Calculated properties

We ran PET-OMat-S (machine-learned potential) on tetragonal beryllium tin sulfide BeSnS2 in P-4m2 and found that its enthalpy of formation is -0.4 eV per atom.
When trigonal C2SiTa in P3m1 is calculated with r2SCAN+D3(BJ)-ATM, the enthalpy of formation is -0.1 eV per atom.
We ran PET-MAD-S 1.6 (machine-learned potential) on Al4Sb3As in R3m and found that its enthalpy of formation is -0.3 eV per atom.
When trigonal intermetallic NiRhAl in P3m1 is calculated with PBE, the enthalpy of formation is -0.4 eV per atom.